DFT results

formula	case	method	remark	total spin-up minus spin-down population of the Pt atoms [electrons]	total spin-up minus spin-down population of the Si atoms [electrons]	total spin-up minus spin-down population of the Zn atoms [electrons]
diamond cubic Si	pair made of substitutional Zn and substitutional Pt (Zn_{Si}–Pt_{Si}), -1 charge state, S = 1/2, symmetry close to Cs	r2SCAN on HSE06 geometries	sensitive to the k-mesh	0.21	0.77	0.02